Computed values

Calculations on Au on Si's site next to interstitial Fe in diamond cubic Si [Fd-3m] (charge +1, spin 1, about Cs symmetry, nucleus: Fe with 9 Si at 2.42 to 2.86 Å and 1 Au at 2.59 Å, part of the defect and with the most spin) with HSE06 (remark: transition-metal guests' couplings missed their lab check; may be spin-contaminated; the orbital term is left out, and may be large) yield a ⁵⁷Fe hyperfine principal value of smallest magnitude of -5.79 MHz, an intermediate-magnitude eigenvalue of the iron-57 hyperfine A-tensor of -14.8 MHz, a ⁵⁷Fe hyperfine A-tensor principal value (largest in magnitude) of -19.0 MHz and a core-polarization contribution to the ⁵⁷Fe isotropic hyperfine coupling constant of -47.0 MHz.